Computed values

Task: estimate the revPBE result for the NaCl-type SnP(001) surface (t$_{film}$ = 16.8 Å) (remark: doubtful: it includes the strain energy of another functional's geometry).
Answer: surface energy σ 0.36 J m-2

Task: estimate the PBEsol result for the Cd$_5$SeTe$_4$(010) surface [R3m, #160] (t$_{film}$ = 4.6 Å) (remark: doubtful: it includes the strain energy of another functional's geometry).
Answer: surface energy σ 0.23 J m-2

Task: estimate the PBE result for the (001) surface of monoclinic HfO2 [P21/c] (13.1 Å film).
Answer: surface energy σ 1.43 J m-2

Q: What does PET-MAD-S 1.6 (machine-learned potential) give for the (100) surface of lautite (CuAsS) [Pnma] (11.3 Å film)?
A: The surface energy σ is 0.43 J m-2.

As measured, TiO2 (rutile, P42/mnm) has a mean surface energy of 2.2 J/m² (surface enthalpy).
Task: estimate the Buckingham (force field) result for the (010) surface of TiO2 [Pnma] (7.4 Å film).
Answer: surface energy σ 0.89 J m-2

Q: What does SevenNet-l3i5 (machine-learned potential) give for the In$_3$P$_2$As(11-20) surface [P3m1, #156] (t$_{film}$ = 8.4 Å)?
A: The surface energy σ is 0.51 J m-2.

Q: What does PET-OMAD-S (machine-learned potential) give for the AgCoO$_2$(11-20) surface [R-3m, #166] (t$_{film}$ = 4.3 Å)?
A: The surface energy σ is 1.58 J m-2.

Q: What does PBE give for the AgCuNiSn(110) surface [F-43m, #216] (t$_{film}$ = 6.6 Å)?
A: The surface energy σ is 0.89 J m-2.

Task: estimate the revPBE result for the (010) surface of PtGe2 [Pnnm] (12.4 Å film) (remark: doubtful: it includes the strain energy of another functional's geometry).
Answer: surface energy σ 1.08 J m-2

Q: What does PW91 give for the In$_2$PSb(11-20) surface [P3m1, #156] (t$_{film}$ = 6.6 Å) (remark: doubtful: it includes the strain energy of another functional's geometry)?
A: The surface energy σ is 0.36 J m-2.

Q: What does PBE give for the WC-type NbN(11-20) surface (t$_{film}$ = 8.8 Å) (remark: doubtful: it includes the strain energy of another functional's geometry)?
A: The surface energy σ is 3.05 J m-2.

Task: estimate the PBE result for the tetragonal perovskite SrHfO$_3$(100) surface (t$_{film}$ = 11.4 Å) (remark: doubtful: it includes the strain energy of another functional's geometry).
Answer: surface energy σ 1.22 J m-2

Task: estimate the LDA result for the (010) surface of CoNiGeSi [Pmn21] (5.3 Å film) (remark: doubtful: it includes the strain energy of another functional's geometry).
Answer: surface energy σ 2.55 J m-2

Task: estimate the r2SCAN result for the (110) surface of Heusler MnNi2Sb [Fm-3m] (6.3 Å film) (remark: doubtful: it includes the strain energy of another functional's geometry).
Answer: surface energy σ 1.03 J m-2

Q: What does PBE give for the (110) surface of chalcopyrite AgInSe2 [I-42d] (10.7 Å film) (remark: doubtful: it includes the strain energy of another functional's geometry)?
A: The surface energy σ is 0.27 J m-2.

Task: estimate the PBE+D3 result for the CdSbS$_2$Cl(001) surface [Pnma, #62] (t$_{film}$ = 19.2 Å) (remark: doubtful: it includes the strain energy of another functional's geometry).
Answer: surface energy σ 0.41 J m-2

Task: estimate the rigid-ion Morse (force field) result for the BaSrZrTiO$_6$(100) surface [I-4, #82] (t$_{film}$ = 5.7 Å) (remark: doubtful).
Answer: surface energy σ 1.58 J m-2

Task: estimate the LDA result for the Sr$_2$ZrTiO$_6$(100) surface [I4/m, #87] (t$_{film}$ = 11.2 Å) (remark: doubtful: it includes the strain energy of another functional's geometry).
Answer: surface energy σ 1.26 J m-2

Task: estimate the PBEsol result for the In$_5$Sb$_4$Bi(100) surface [Imm2, #44] (t$_{film}$ = 7.0 Å).
Answer: surface energy σ 0.44 J m-2

When GaAs (F-43m) is measured, the surface energy is 0.76 J/m² (single crystal, (110) face, double cantilever beam).
Q: What does r2SCAN give for the (10-10) surface of wurtzite GaAs [P63mc] (14.0 Å film)?
A: The surface energy σ is 0.62 J m-2.

Task: estimate the PET-OMat-S (machine-learned potential) result for the B2 CsH(110) surface (t$_{film}$ = 10.9 Å).
Answer: surface energy σ 0.13 J m-2

Task: estimate the PET-OMat-S (machine-learned potential) result for the HfTi(100) surface [C2, #5] (t$_{film}$ = 14.4 Å).
Answer: surface energy σ 1.82 J m-2

Task: estimate the MACE-MPA-0 (machine-learned potential) result for the (010) surface of CdHgZnTe3 [Imm2] (6.9 Å film).
Answer: surface energy σ 0.16 J m-2

Q: What does PBEsol give for the MgSiO$_3$(100) surface [C2/m, #12] (t$_{film}$ = 15.5 Å)?
A: The surface energy σ is 1.13 J m-2.

Task: estimate the PBEsol result for the WCoSi(100) surface [Pnma, #62] (t$_{film}$ = 12.0 Å).
Answer: surface energy σ 3.56 J m-2

Q: What does PBEsol give for the RhAl$_3$(111) surface [Pm-3m, #221] (t$_{film}$ = 4.4 Å)?
A: The surface energy σ is 1.03 J m-2.

Task: estimate the EAM (force field) result for the (010) surface of Fe4Ni [Fmmm] (6.0 Å film).
Answer: surface energy σ 1.61 J m-2

Task: estimate the r2SCAN result for the AlSb(110) surface (t$_{film}$ = 19.6 Å) (remark: doubtful: it includes the strain energy of another functional's geometry).
Answer: surface energy σ 0.66 J m-2

Task: estimate the PBE result for the (11-20) surface of InGaAsSb [R3m] (4.4 Å film).
Answer: surface energy σ 0.26 J m-2

Q: What does MACE-MPA-0 (machine-learned potential) give for the 1T-Li$_2$MnO$_2$(0001) surface (t$_{film}$ = 10.5 Å)?
A: The surface energy σ is 0.48 J m-2.

Q: What does PBEsol give for the SrSi$_2$(001) surface [P4$_3$32, #212] (t$_{film}$ = 8.1 Å)?
A: The surface energy σ is 0.97 J m-2.

Q: What does SevenNet-0 (machine-learned potential) give for the beta-MnB(001) surface (t$_{film}$ = 8.2 Å)?
A: The surface energy σ is 2.65 J m-2.